r2SCAN with HSE06 band edges run on F-terminated diamond (001)/Y2Au interface (remark: this method failed its lab check) finished: electron barrier = 0.58 eV, hole barrier = 4.72 eV
r2SCAN+rVV10 with HSE06 band edges run on InGa3N4 (010) [Cm] [wurtzite (11-20)] with a LaCuO3 (01-12) [R-3c] overlayer (remark: this method failed a lab check: a barrier's change between two metals on one substrate) finished: electron barrier = 1.63 eV, hole barrier = 0.56 eV
r2SCAN with hybrid band edges run on Tm2O3/InP heterojunction (remark: a learned potential made the glass; this method failed its lab check; 4f levels left out) finished: electron barrier = 2.398 eV, hole barrier = 1.93 eV
r2SCAN with HSE06 band edges run on InP (001)/VNi2Ga interface (remark: this method failed its lab check) finished: electron barrier = -0.14 eV, hole barrier = 1.47 eV
r2SCAN+rVV10 with HSE06 band edges run on SrTa4O11 (11-20) [P6322] with an Ag3Sn (100) [Pmmn] overlayer (remark: this method failed a lab check: a barrier's change between two metals on one substrate) finished: electron barrier = 1.46 eV, hole barrier = 3.45 eV
r2SCAN+rVV10 with HSE06 band edges run on YScO3 (100) [Pnma] with an YSi2 (10-11) [P6/mmm] overlayer (remark: this method failed a lab check: a barrier's change between two metals on one substrate) finished: electron barrier = 2.04 eV, hole barrier = 4.26 eV
r2SCAN+rVV10 with HSE06 band edges run on AlInAs2 (100) [P-4m2] [zincblende (110)] with a NbTe4 (100) [P4/mcc] overlayer (remark: this method failed a lab check: a barrier's change between two metals on one substrate) finished: electron barrier = 0.79 eV, hole barrier = 0.60 eV
r2SCAN+rVV10 with HSE06 band edges run on SrTiO3 (110) [Pm-3m] with a RhTe (10-10) [P63/mmc] overlayer (remark: this method failed a lab check: a barrier's change between two metals on one substrate) finished: electron barrier = 1.56 eV, hole barrier = 1.77 eV
r2SCAN with HSE06 band edges run on AlN (000-1)/PtBi2 interface (remark: this method failed its lab check) finished: electron barrier = 3.25 eV, hole barrier = 2.36 eV
r2SCAN with HSE06 band edges run on 3C-SiC (001)/LaGa2 interface (remark: this method failed its lab check) finished: electron barrier = 0.52 eV, hole barrier = 1.70 eV
r2SCAN+rVV10 with HSE06 band edges run on MoSe2 (0001) [P63/mmc] with a Co2FeAl (111) [Fm-3m] overlayer (remark: this method failed a lab check: a barrier's change between two metals on one substrate) finished: electron barrier = 0.57 eV, hole barrier = 0.83 eV
r2SCAN+rVV10 with HSE06 band edges run on single-layer ZrNCl/NbSe2 (remark: this method failed a lab check: a barrier's change between two contacts, against spectra) finished: electron barrier = 1.125 eV, hole barrier = 1.756 eV
r2SCAN+rVV10 with HSE06 band edges run on La2Hf2O7 (110) [Fd-3m] with an Au (111) [Fm-3m] overlayer (remark: this method failed a lab check: a barrier's change between two metals on one substrate) finished: electron barrier = 3.10 eV, hole barrier = 2.81 eV
r2SCAN with HSE06 band edges run on AlSb (110)/Mo5Si3 interface (remark: this method failed its lab check) finished: electron barrier = 0.94 eV, hole barrier = 0.63 eV
r2SCAN+rVV10 with HSE06 band edges run on GeTe (100) [Fm-3m] with a NbN (100) [Fm-3m] overlayer (remark: this method failed a lab check: a barrier's change between two metals on one substrate) finished: electron barrier = -0.03 eV, hole barrier = 0.31 eV
r2SCAN+rVV10 with HSE06 band edges run on CaUO4 (01-12) [R-3m] with an AuSn (0001) [P63/mmc] overlayer (remark: this method failed a lab check: a barrier's change between two metals on one substrate) finished: electron barrier = 0.50 eV, hole barrier = 3.08 eV
r2SCAN+rVV10 with HSE06 band edges run on P63/mmc Ti2AlC(0001) on I-4 BAsO4(100) (remark: this method failed a lab check: a barrier's change between two metals on one substrate) finished: electron barrier = 1.83 eV, hole barrier = 4.91 eV
r2SCAN+rVV10 with HSE06 band edges run on CdS (10-10) [P63mc] with a TaNi3 (010) [Pmmn] overlayer (remark: this method failed a lab check: a barrier's change between two metals on one substrate) finished: electron barrier = 0.19 eV, hole barrier = 2.01 eV
r2SCAN+rVV10 with HSE06 band edges run on MgS (100) [Fm-3m] with a Pd4Se (001) [P-421c] overlayer (remark: this method failed a lab check: a barrier's change between two metals on one substrate) finished: electron barrier = 2.00 eV, hole barrier = 1.84 eV
r2SCAN with HSE06 band edges run on β-Ga2O3 (001)/ScSi interface (remark: this method failed its lab check) finished: electron barrier = -0.10 eV, hole barrier = 4.28 eV
r2SCAN+rVV10 with HSE06 band edges run on Cu2MgSiSe4 (010) [Pmn21] with a Ru (10-10) [P63/mmc] overlayer (remark: this method failed a lab check: a barrier's change between two metals on one substrate) finished: electron barrier = 1.18 eV, hole barrier = 0.93 eV
r2SCAN with HSE06 band edges run on InGaP2 (001)/YPd3 interface (remark: this method failed its lab check) finished: electron barrier = 1.02 eV, hole barrier = 0.71 eV
r2SCAN+rVV10 with HSE06 band edges run on AlInP2 (100) [P-4m2] [zincblende (110)] with a NbN (100) [Fm-3m] overlayer (remark: this method failed a lab check: a barrier's change between two metals on one substrate) finished: electron barrier = 0.91 eV, hole barrier = 1.28 eV
r2SCAN with hybrid band edges run on Nb0.7La0.3O2.2/AlGaAs2 heterojunction (remark: a learned potential made the glass; this method failed its lab check) finished: electron barrier = 0.365 eV, hole barrier = 3.302 eV
r2SCAN+rVV10 with HSE06 band edges run on CdZnTe2 (112) [P-4m2] [zincblende (110)] with a Ni3Ge (110) [Pm-3m] overlayer (remark: this method failed a lab check: a barrier's change between two metals on one substrate) finished: electron barrier = 0.60 eV, hole barrier = 0.93 eV
r2SCAN with hybrid band edges run on Si0.6Hf0.4O1.22N0.52/4H-SiC heterojunction (remark: a learned potential made the glass; this method failed a lab check: barrier for electrons) finished: electron barrier = 1.306 eV
r2SCAN+rVV10 with HSE06 band edges run on monolayer SnO on Pb(100) (remark: this method failed a lab check: a barrier's change between two contacts, against spectra) finished: electron barrier = 1.68 eV, hole barrier = 2.308 eV
r2SCAN+rVV10 with HSE06 band edges run on PbTi3O7 (001) [P21/m] with a TiRu (111) [Pm-3m] overlayer (remark: this method failed a lab check: a barrier's change between two metals on one substrate) finished: electron barrier = 0.95 eV, hole barrier = 2.34 eV
r2SCAN with HSE06 band edges run on BeTe (110)/NbO interface (remark: this method failed its lab check) finished: electron barrier = 2.03 eV, hole barrier = 0.37 eV
r2SCAN with HSE06 band edges run on InGaAs2 (001)/ScIn3 interface (remark: this method failed its lab check) finished: electron barrier = -0.49 eV, hole barrier = 1.00 eV
r2SCAN with HSE06 band edges run on V2AlC on F-terminated diamond(110) (remark: this method failed its lab check) finished: electron barrier = 1.24 eV, hole barrier = 4.06 eV
HSE06 run on As in place of Si at the interface of NiSi(212) on Si(001), 1.69×10¹⁴ per cm² (remark: a nearly equal site gives another shift; an idealized interface; the same calculation in r2SCAN failed its lab check) finished: electron barrier = 0.38 eV, hole barrier = 0.77 eV